DFT results

| Compound | Symmetry | System | Method | Remark | Result |
|---|---|---|---|---|---|
| wurtzite GaN | No. 186 | manganese-on-gallium substitution adjacent to a zinc-on-gallium substitution, charge +1, spin 1, about Cs symmetry, nucleus: N with 1 Mn at 1.75 Å, 2 Ga at 2.02 Å and 1 Zn at 2.18 Å, 1.75 Å from the atom with the most spin | r²SCAN on HSE06 geometries | in a test radical the isotropic part was over 25% off the all-electron value | ¹⁴N Fermi contact hyperfine constant -1.06 MHz; axial part b of the ¹⁴N hyperfine interaction (A∥ = a_iso + 2b) -1.86 MHz |
| w-AlN | - | silver-on-aluminum substitution, charge -1, spin 1/2, about C3v symmetry, nucleus: N with 4 Al at 1.88 to 1.91 Å, 2.9 Å from the atom with the most spin, mean of 3 alike | DFT-HSE06 | - | ¹⁴N Fermi contact hyperfine constant 2.46 MHz; axial part b of the ¹⁴N hyperfine interaction (A∥ = a_iso + 2b) 1.07 MHz; e²Qq/h (¹⁴N) 0.09 MHz; Voronoi atomic spin population ρ 0.018 electrons; s-orbital spin population in the atom's PAW sphere 0.001 electrons; integrated p spin density inside the atomic PAW sphere 0.013 electrons |
| h-BN | P63/mmc | Si on B's site next to Si on B's site, at the measured lattice, charge +1, spin 1/2, about C1 symmetry, nucleus: N with 2 B at 1.43 Å and 1 Si at 1.69 Å, 1.69 Å from the atom with the most spin | PBEsol on HSE06 geometries | - | ¹⁴N Fermi contact hyperfine constant 19.0 MHz; axial part b of the ¹⁴N hyperfine interaction (A∥ = a_iso + 2b) 3.05 MHz; e²Qq/h (¹⁴N) -1.09 MHz; Voronoi atomic spin population ρ 0.058 electrons |